DFT results

Within AM05, Mn4FePtNi4 (P4mm) is found to have a near-Fermi-level density of states (DOS, window half-width ≈ 0.2 eV) of 0.881 states/eV per atom, a spin polarisation near the Fermi level of -26.68 % and a maximum atom-resolved spin moment of 3.423 Bohr magnetons.